Simulation summary

crystal, symmetry, functional, result
K3Li(SeO3)2, P-3m1, r²SCAN with spin–orbit coupling, r2SCAN gap with the coupling 4.55 eV
Na2LiSc3Se6, C2/m, r2SCAN meta-GGA, "electrons per atom (filled shells, Sc 3d) 1.6; electrons per atom (filled shells, Se 4p) 4.9; band centre from the valence band top (filled shells, Se 4p) -2.13 eV"
Ra2VCl6, P21/c, HSE06 hybrid DFT, calculated least direct gap 3.89 eV; calculated band gap with spin-orbit coupling 3.77 eV
DyFe2Si2, I4/mmm, r2SCAN meta-GGA, site moments without 4f moments (Fe) 2.60 μB; site moments without 4f moments (Si) -0.06 μB
LaInBr, R-3m, r²SCAN+rVV10, quadrupole coupling size (In) 53.5 MHz; highest NQR line (In) 8.92 MHz; field gradient Vzz (Br) -3.75 ×10²¹ V/m²; field gradient's asymmetry (Br) 0.00; quadrupole coupling size (Br) 28.0 MHz; highest NQR line (Br) 14.0 MHz
Fr2HgI4, P21/m, r²SCAN+rVV10, energy above hull 0.0 meV/atom; density 5.65 g/cm³; formation energy with spin-orbit coupling -1.163 eV/atom
Y5Ag, P4/mmm, r2SCAN meta-GGA, plasma frequency 2.90 eV; rms Fermi velocity 3.23 ×10⁵ m/s; resistivity times mean free path 20.1 ×10⁻¹⁶ Ω m²; lowest plasma frequency 1.47 eV; highest plasma frequency 3.39 eV; resistivity times mean free path along best axis 14.8 ×10⁻¹⁶ Ω m²
MnSc3Se6, R3, r2SCAN meta-GGA, log moment slope with log volume 0.57; hydrostatic bulk modulus 67.0 GPa
UB2O6, C2/c, r²SCAN+rVV10, mean Bader charge (U) 3.12 e; mean Bader charge (B) 2.44 e; mean Bader charge (O) -1.33 e
RuMo2Se4, P-1, r2SCAN meta-GGA, bulk modulus 48 GPa
C30H24Mo4N6Ni2O14, P-1, r²SCAN+rVV10, other spins edge below the valence band top 0.32 eV; other spins edge above the conduction band bottom 0.02 eV
BaCaMgTe3, Cmcm, r²SCAN+rVV10 shifted to the HSE06 gap, refractive index at 589 nm (along a) 2.63; refractive index at 589 nm (along b) 2.62; refractive index at 589 nm (along c) 2.64